First-principles data

* gaseous SH(OiPr), name: hydrido(isopropoxo)sulfur: G0W0@ωB97X-D3(BJ)//ωB97X-D3(BJ) (remark: not checked against measurements) negative of the energy of occupied level 13 relative to vacuum, counted from the highest, degenerate levels grouped 22.3 eV, negative of the energy of occupied level 14 relative to vacuum, counted from the highest, degenerate levels grouped 22.8 eV, negative of the energy of occupied level 15 relative to vacuum, counted from the highest, degenerate levels grouped 25.3 eV, negative of the energy of occupied level 16 relative to vacuum, counted from the highest, degenerate levels grouped 32.0 eV
* gaseous GeH2(iBu), name: dihydrido(isobutyl)germanium: G0W0@ωB97X-D3(BJ)//ωB97X-D3(BJ) (remark: not checked against measurements) negative of the energy of occupied level 13 relative to vacuum, counted from the highest, degenerate levels grouped 17.0 eV, negative of the energy of occupied level 14 relative to vacuum, counted from the highest, degenerate levels grouped 17.6 eV, negative of the energy of occupied level 15 relative to vacuum, counted from the highest, degenerate levels grouped 18.9 eV, negative of the energy of occupied level 16 relative to vacuum, counted from the highest, degenerate levels grouped 22.3 eV, negative of the energy of occupied level 17 relative to vacuum, counted from the highest, degenerate levels grouped 25.5 eV
* gaseous ReOBr, name: bromooxorhenium: G0W0@ωB97X-D3(BJ)//ωB97X-D3(BJ) (remark: not checked against measurements) negative of the energy of occupied level 13 relative to vacuum, counted from the highest, degenerate levels grouped 24.5 eV, negative of the energy of occupied level 14 relative to vacuum, counted from the highest, degenerate levels grouped 29.3 eV
* gaseous i-C3F7, name: heptafluoroisopropyl radical: G0W0@ωB97X-D3(BJ)//ωB97X-D3(BJ) (remark: not checked against measurements) negative of the energy of occupied level 13 relative to vacuum, counted from the highest, degenerate levels grouped 23.2 eV, negative of the energy of occupied level 14 relative to vacuum, counted from the highest, degenerate levels grouped 24.9 eV, negative of the energy of occupied level 15 relative to vacuum, counted from the highest, degenerate levels grouped 26.7 eV, negative of the energy of occupied level 16 relative to vacuum, counted from the highest, degenerate levels grouped 27.3 eV, negative of the energy of occupied level 17 relative to vacuum, counted from the highest, degenerate levels grouped 39.0 eV, negative of the energy of occupied level 18 relative to vacuum, counted from the highest, degenerate levels grouped 40.3 eV
* gaseous Ge(NHMe)4, name: tetrakis(methylamino)germane: G0W0@ωB97X-D3(BJ)//ωB97X-D3(BJ) negative of the energy of occupied level 13 relative to vacuum, counted from the highest, degenerate levels grouped 17.9 eV
* gaseous Mo(NtBu), name: (tert-butylimido)molybdenum: G0W0@ωB97X-D3(BJ)//ωB97X-D3(BJ) (remark: not checked against measurements; a ground state's spin is unsure) negative of the energy of occupied level 13 relative to vacuum, counted from the highest, degenerate levels grouped 23.0 eV, negative of the energy of occupied level 14 relative to vacuum, counted from the highest, degenerate levels grouped 26.9 eV
* gaseous Nb(NtBu)H, name: (tert-butylimido)hydridoniobium: G0W0@ωB97X-D3(BJ)//ωB97X-D3(BJ) (remark: not checked against measurements) negative of the energy of occupied level 13 relative to vacuum, counted from the highest, degenerate levels grouped 17.3 eV, negative of the energy of occupied level 14 relative to vacuum, counted from the highest, degenerate levels grouped 22.1 eV, negative of the energy of occupied level 15 relative to vacuum, counted from the highest, degenerate levels grouped 22.4 eV, negative of the energy of occupied level 16 relative to vacuum, counted from the highest, degenerate levels grouped 26.3 eV, negative of the energy of occupied level 17 relative to vacuum, counted from the highest, degenerate levels grouped 38.6 eV
* gaseous NbCl4(OtBu), name: (tert-butoxo)tetrachloroniobium: G0W0@ωB97X-D3(BJ)//ωB97X-D3(BJ) (remark: not checked against measurements) negative of the energy of occupied level 13 relative to vacuum, counted from the highest, degenerate levels grouped 13.9 eV, negative of the energy of occupied level 14 relative to vacuum, counted from the highest, degenerate levels grouped 14.5 eV, negative of the energy of occupied level 15 relative to vacuum, counted from the highest, degenerate levels grouped 15.1 eV, negative of the energy of occupied level 16 relative to vacuum, counted from the highest, degenerate levels grouped 16.5 eV, negative of the energy of occupied level 17 relative to vacuum, counted from the highest, degenerate levels grouped 17.2 eV, negative of the energy of occupied level 18 relative to vacuum, counted from the highest, degenerate levels grouped 19.7 eV
* gaseous Fe(O2CH), name: (formato)iron: G0W0@ωB97X-D3(BJ)//ωB97X-D3(BJ) (remark: not checked against measurements; a ground state's spin is unsure) negative of the energy of occupied level 13 relative to vacuum, counted from the highest, degenerate levels grouped 16.0 eV, negative of the energy of occupied level 14 relative to vacuum, counted from the highest, degenerate levels grouped 16.4 eV, negative of the energy of occupied level 15 relative to vacuum, counted from the highest, degenerate levels grouped 16.9 eV, negative of the energy of occupied level 16 relative to vacuum, counted from the highest, degenerate levels grouped 17.2 eV, negative of the energy of occupied level 17 relative to vacuum, counted from the highest, degenerate levels grouped 17.5 eV, negative of the energy of occupied level 18 relative to vacuum, counted from the highest, degenerate levels grouped 20.6 eV
* gaseous Rh(NH2), name: amidorhodium: G0W0@ωB97X-D3(BJ)//ωB97X-D3(BJ) (remark: not checked against measurements) negative of the energy of occupied level 13 relative to vacuum, counted from the highest, degenerate levels grouped 25.2 eV
* gaseous SiH2(OtBu), name: (tert-butoxo)dihydridosilicon: G0W0@ωB97X-D3(BJ)//ωB97X-D3(BJ) (remark: not checked against measurements) negative of the energy of occupied level 13 relative to vacuum, counted from the highest, degenerate levels grouped 15.7 eV, negative of the energy of occupied level 14 relative to vacuum, counted from the highest, degenerate levels grouped 16.1 eV, negative of the energy of occupied level 15 relative to vacuum, counted from the highest, degenerate levels grouped 17.1 eV, negative of the energy of occupied level 16 relative to vacuum, counted from the highest, degenerate levels grouped 19.5 eV, negative of the energy of occupied level 17 relative to vacuum, counted from the highest, degenerate levels grouped 22.7 eV, negative of the energy of occupied level 18 relative to vacuum, counted from the highest, degenerate levels grouped 25.3 eV
* gaseous GeCl3(OEt), name: trichloro(ethoxy)germane: G0W0@ωB97X-D3(BJ)//ωB97X-D3(BJ) negative of the energy of occupied level 13 relative to vacuum, counted from the highest, degenerate levels grouped 18.6 eV
* gaseous MoCpMe(CO)3, name: tricarbonyl(cyclopentadienyl)(methyl)molybdenum: G0W0@ωB97X-D3(BJ)//ωB97X-D3(BJ) (remark: not checked against measurements) negative of the energy of occupied level 13 relative to vacuum, counted from the highest, degenerate levels grouped 18.1 eV, negative of the energy of occupied level 14 relative to vacuum, counted from the highest, degenerate levels grouped 18.2 eV, negative of the energy of occupied level 15 relative to vacuum, counted from the highest, degenerate levels grouped 18.3 eV, negative of the energy of occupied level 16 relative to vacuum, counted from the highest, degenerate levels grouped 18.6 eV, negative of the energy of occupied level 17 relative to vacuum, counted from the highest, degenerate levels grouped 18.6 eV, negative of the energy of occupied level 18 relative to vacuum, counted from the highest, degenerate levels grouped 21.4 eV
* gaseous Zn(dmae), name: (2-dimethylaminoethoxo)zinc: G0W0@ωB97X-D3(BJ)//ωB97X-D3(BJ) (remark: not checked against measurements) negative of the energy of occupied level 13 relative to vacuum, counted from the highest, degenerate levels grouped 15.0 eV, negative of the energy of occupied level 14 relative to vacuum, counted from the highest, degenerate levels grouped 16.0 eV, negative of the energy of occupied level 15 relative to vacuum, counted from the highest, degenerate levels grouped 16.0 eV, negative of the energy of occupied level 16 relative to vacuum, counted from the highest, degenerate levels grouped 16.2 eV, negative of the energy of occupied level 17 relative to vacuum, counted from the highest, degenerate levels grouped 16.5 eV, negative of the energy of occupied level 18 relative to vacuum, counted from the highest, degenerate levels grouped 16.5 eV
* gaseous Rh(CO)4, name: tetracarbonylrhodium: G0W0@ωB97X-D3(BJ)//ωB97X-D3(BJ) (remark: not checked against measurements) negative of the energy of occupied level 13 relative to vacuum, counted from the highest, degenerate levels grouped 19.5 eV, negative of the energy of occupied level 14 relative to vacuum, counted from the highest, degenerate levels grouped 19.7 eV, negative of the energy of occupied level 15 relative to vacuum, counted from the highest, degenerate levels grouped 35.2 eV
* gaseous MnCp(OH), name: (cyclopentadienyl)(hydroxo)manganese: G0W0@ωB97X-D3(BJ)//ωB97X-D3(BJ) (remark: not checked against measurements) negative of the energy of occupied level 13 relative to vacuum, counted from the highest, degenerate levels grouped 14.0 eV, negative of the energy of occupied level 14 relative to vacuum, counted from the highest, degenerate levels grouped 14.0 eV, negative of the energy of occupied level 15 relative to vacuum, counted from the highest, degenerate levels grouped 15.2 eV, negative of the energy of occupied level 16 relative to vacuum, counted from the highest, degenerate levels grouped 15.7 eV, negative of the energy of occupied level 17 relative to vacuum, counted from the highest, degenerate levels grouped 17.6 eV, negative of the energy of occupied level 18 relative to vacuum, counted from the highest, degenerate levels grouped 18.1 eV